CdB₂TiO₆ (R3̄) / DFT-PBEsol / density 4.584 g/cm3 / mean NN distance 1.533 angstrom / cell length a 4.800 angstrom / unit-cell parameter c 15.14 angstrom / average distance from the Cd site to its 6 nearest neighbors 2.322 angstrom
MgCdGe₂O₆ (Pmn2₁), on the lattice of MgCdSn2O6 / DFT-PBEsol / hole eff. mass (directional harmonic avg.) 1.696 m₀
PtPdSi₂ (P2₁/m), +1.5% shear strain between [010] and [001] / SevenNet-l3i5 (machine-learned potential) / strain energy E_s 0.369 meV atom⁻¹ / shearing stress 0.511 GPa
SrPbHf₂O₆ (Pmm2) / DFT-PBE / density 8.525 g/cm3 / cell length a 4.157 angstrom / unit-cell parameter c 4.204 angstrom